Simulation summary

Q: What does r2SCAN+rVV10 give for monoclinic NbTeSe4 in C2/c (remark: doubtful: it includes the strain energy of another functional's geometry)?
A: The enthalpy of mixing ΔH_mix from the C2/m end members TeSe2 and NbSe2 is 62.74 meV per atom.